Formula & Space group & System & Functional & Total energy per atom referenced to zero strain [meV/atom] & Shear stress [GPa] \\
\hline
tetragonal Ga$_{6}$N$_{8}$SiZn & P-42m & under +1.2% shear between [110] and [001] & PBEsol & 0.747 & 1.794 \\